{"compound": "C₁₂H₁₂ClNO₅", "space_group": "P2₁", "method": "r2SCAN+rVV10", "mean Bader effective charge Q_B of C [e]": 0.48, "mean Bader effective charge Q_B of H [e]": 0.16, "mean Bader effective charge Q_B of O [e]": -1.19, "mean Bader effective charge Q_B of N [e]": -1.35, "mean Bader effective charge Q_B of Cl [e]": -0.25}
{"compound": "Fr2AgScCl6", "space_group": "Fm-3m", "method": "r2SCAN+rVV10", "effective mass of electrons [m0]": 11.00}
{"compound": "VCoP", "space_group": "Pnma", "method": "r2SCAN", "mean V Bader volume [Å³]": 9.3, "mean Co Bader volume [Å³]": 10.5, "mean P Bader volume [Å³]": 14.3}
{"compound": "HfCoRhAl", "space_group": "F-43m", "method": "r2SCAN", "Al 3p orbital occupancy per atom": 2.4, "centroid of the occupied Al 3p PDOS (E_F = 0) [eV]": -3.44}
{"compound": "SrLaNi2", "space_group": "Amm2", "method": "r2SCAN", "free-carrier plasma energy without interband screening [eV]": 2.92, "minimum unscreened ħω_p over polarizations [eV]": 2.21, "energy of the lowest-lying plasmon [eV]": 8.33, "solar absorptivity of the opaque material [%]": 45, "daylight transmittance of a 10 nm film [%]": 26, "spectral width of the indefinite-permittivity range [eV]": 0.00}
{"compound": "CeNi₂Ge₂", "space_group": "I4/mmm", "method": "r2SCAN", "enthalpy of formation [eV per atom]": -0.69}
{"compound": "AcCrO4Cl", "space_group": "C2/m", "method": "r2SCAN", "splitting of the top two valence bands [eV]": 0.26}
{"compound": "TaNi₆Cu₅", "space_group": "P2/m", "method": "r2SCAN", "real dielectric function ε_1(633 nm)": -12, "imaginary part of the dielectric function at 633 nm": 26}
{"compound": "Ra₃Si₆O₉N₄", "space_group": "P3", "method": "r2SCAN + SOC", "spin splitting of the valence band [meV]": 16, "energy separation of the spin-split conduction bands [meV]": 0.00}
{"compound": "Sc4Pt2Al", "space_group": "R-3m", "method": "r2SCAN", "modulus of elasticity in shear [GPa]": 39.3, "E-modulus [GPa]": 105, "Poisson coefficient": 0.34, "density ρ [g/cm^3]": 7.13, "B [GPa]": 108, "universal elastic anisotropy index": 0.39}
{"compound": "YAg4Al", "space_group": "F-43m", "method": "r2SCAN", "modulus of elasticity in shear [GPa]": 38.9, "E-modulus [GPa]": 103, "Poisson coefficient": 0.32, "density ρ [g/cm^3]": 7.81, "B [GPa]": 96.3, "universal elastic anisotropy index": 0.28}
{"compound": "TaNbO₅", "space_group": "P2₁/c", "method": "r2SCAN shifted to the HSE06 gap", "direct-transition absorption onset at α = 1 × 10⁴ cm⁻¹ [eV]": 4.24, "calculated absorption threshold measured from the band-gap energy [eV]": 0.14, "direct-transition absorption onset at α = 10 × 10⁴ cm⁻¹ [eV]": 4.74, "linear absorption coefficient (direct transitions, 589 nm) [per μm]": 0.00, "ideal solar cell efficiency η (thickness L = 0.5 μm, direct absorption) [%]": 0.0}